| Compound | Space group | Functional | ΔE(VB1–VB2) [eV] |
|---|---|---|---|
| WZn2MgO6 | R3 | r2SCAN | 0.00 |
| AlAcCaS4 | P21/m | r2SCAN | 0.23 |
| TiK3Br7 | Cm | r2SCAN+rVV10 | 0.39 |
| C5H3N3O5 | Pna21 | r2SCAN+rVV10 | 0.00 |
| LiZn2GaSe4 | I-42m | r2SCAN | 0.00 |
| C12H11N3OS | P-1 | r2SCAN+rVV10 | 0.06 |
| PdCs2F4 | P4/mmm | r2SCAN | 0.18 |
| Ca2RbCs2F7 | I4/mmm | r2SCAN | 0.00 |
| NH4MgBr3 | P63 | r2SCAN+rVV10 | 0.00 |
| AgAsO3 | C2/c | r2SCAN | 0.00 |
| KRb3Br4 | Pm-3m | r2SCAN+rVV10 | 0.00 |
| TlLuSe2 | R-3m | r2SCAN+rVV10 | 0.95 |
| Pb2MgB2O6 | C2/m | r2SCAN | 0.25 |
| NbN2F5 | Imm2 | r2SCAN+rVV10 | 0.05 |
| TlRbCsSb | Imm2 | r2SCAN+rVV10 | 0.82 |
| C10H4Ba2O9 | C2/c | r2SCAN+rVV10 | 0.09 |
| Hg4MgS5 | P3m1 | r2SCAN+rVV10 | 0.00 |
| alpha-Hg3K2Ge2S8 | - | r2SCAN+rVV10 | 0.02 |
| PrYCu2O2S2 | P4mm | r2SCAN | 0.00 |
| ScY2Li3Te6 | C2/m | r2SCAN+rVV10 | 0.00 |
| C16H14BN6Tl | P21 | r2SCAN+rVV10 | 0.00 |
| ULa2O6 | Immm | r2SCAN | 0.17 |
| vacancy-ordered double perovskite PtRb2I6 | - | r2SCAN+rVV10 | 0.00 |
| BeSiO3 | Ibam | r2SCAN | 0.52 |